hybrid DFT (HSE06) predicts that Co_Ti substitutional impurity at the interface between TiC(111) and 4H-SiC(0001) (areal density 3.05 × 10¹⁴ cm⁻²) (remark: the cell has a built-in field; a lone dopant may differ; an idealized interface; the same calculation in r2SCAN failed its lab check on Si and Ge) has an electron barrier of 0.94 eV and a hole barrier of 2.20 eV.

r2SCAN+rVV10 with HSE06 band edges predicts that Ag(001) on Al2SiO5(001) (andalusite structure) has an electron barrier of 3.47 eV.

r2SCAN with HSE06 band edges predicts that HfNi2Ga on ZnO(0001) (remark: this method failed its lab check) has an electron barrier of -0.91 eV and a hole barrier of 3.41 eV.

r2SCAN+rVV10 with HSE06 band edges gives Pm-3m CoAl(110) on P-4m2 Ga2AsP(100) [zincblende (110)] (remark: this method failed a lab check: a barrier's change between two metals on one substrate) an electron barrier of 0.60 eV and a hole barrier of 1.16 eV.

r2SCAN+rVV10 with HSE06 band edges gives I4/mmm Pa(110) on I41/amd BaCu2O2(100) (remark: this method failed a lab check: a barrier's change between two metals on one substrate) an electron barrier of 0.32 eV and a hole barrier of 2.27 eV.

r2SCAN+rVV10 with HSE06 band edges gives 1L WSSe (S side down) supported on Ag(110) (remark: this method failed a lab check: a barrier's change between two contacts, against spectra) an electron barrier of 0.296 eV and a hole barrier of 1.634 eV.

r2SCAN+rVV10 with HSE06 band edges gives monolayer GeS on NbSe2 (remark: this method failed a lab check: a barrier's change between two contacts, against spectra) an electron barrier of 2.134 eV and a hole barrier of 0.265 eV.

r2SCAN with HSE06 band edges gives ZnO(0001) with a TiP overlayer (remark: this method failed its lab check) an electron barrier of -0.95 eV and a hole barrier of 3.44 eV.

r2SCAN+rVV10 with HSE06 band edges predicts that I4/mcm Pt3Ge(101) on P42/mnm SnO2(101) (remark: this method failed a lab check: a barrier's change between two metals on one substrate) has an electron barrier of 0.45 eV and a hole barrier of 2.40 eV.

r2SCAN+rVV10 with HSE06 band edges predicts that 3C-Ag(100) deposited on hexagonal Ba$_{4}$Ta$_{2}$O$_{9}$(0001) (remark: this method failed a lab check: a barrier's change between two metals on one substrate) has an electron barrier of 4.65 eV and a hole barrier of 0.95 eV.

r2SCAN+rVV10 with HSE06 band edges predicts that Nb(110) on KMgF3(110) (cubic perovskite structure) has an electron barrier of 2.98 eV.

r2SCAN+rVV10 with HSE06 band edges predicts that tetragonal TiH$_{2}$(101) deposited on cubic Rb$_{2}$O(111) (remark: this method failed a lab check: a barrier's change between two metals on one substrate) has an electron barrier of 2.02 eV and a hole barrier of 0.73 eV.